PET-OMat-S (machine-learned potential) predicts that Al6BP7 [R3m] has a K0 of 87 GPa. PET-MAD-S 1.6+D3(BJ) (machine-learned potential) predicts that ordered In0.8Al0.2As0.2P0.8 [No. 160] has a K0 of 68 GPa. MACE-MPA-0 (machine-learned potential) gives lead cadmium telluride (Pb6CdTe7) [No. 139] a K0 of 38 GPa. PBEsol gives Ti3W2Ru [P4/mmm] a K0 of 214 GPa. r2SCAN predicts that B11 TiAu [No. 129] has a K0 of 156 GPa. PBEsol predicts that Zr8In intermetallic [No. 139] has a K0 of 99 GPa. rVV10 gives Sn2TeS6 [No. 162] a K0 of 34 GPa. PET-OMat-S (machine-learned potential) predicts that K2Mg3GeP4 [No. 21] has a K0 of 25 GPa. PBEsol predicts that Sn2Ge4Si3C3 [No. 8] has a K0 of 94 GPa. PBEsol gives LiZrRhSn intermetallic [No. 216] a K0 of 138 GPa. PBEsol predicts that TiPd5Zn intermetallic [No. 123] has a K0 of 164 GPa. rVV10 predicts that BiPTe2S [No. 10] has a K0 of 34 GPa. SOGGA gives MgNbGa2 intermetallic [No. 123] a K0 of 114 GPa. PBEsol gives ZrNb4VN6 [R3] a K0 of 323 GPa. SevenNet-l3i5 (machine-learned potential) predicts that Ta3Ni intermetallic [No. 223] has a K0 of 199 GPa. PBEsol predicts that LaScGe2O7 [C2] has a K0 of 118 GPa.